Crystal  System  Theory  Remark  Quadrupole coupling C_Q of ⁶⁷Zn [MHz]  Field-gradient asymmetry η
non-crystalline InGaZnO$_4$  Zn atom (bonded to 4 O; 4.00 Å from the defect) at an O vacancy holding two H (charge +2; as one H on metal and a hydroxyl; the missing O was bonded to 2 In, 1 Ga and 1 Zn; nearest metals In at 2.0 Å, Zn at 2.1 Å, Ga at 2.3 Å, In at 2.8 Å and Zn at 3.2 Å)  r2SCAN  such values missed their lab check; a learned potential made the glass; the sign means little, as η is near 1  -17.9  0.96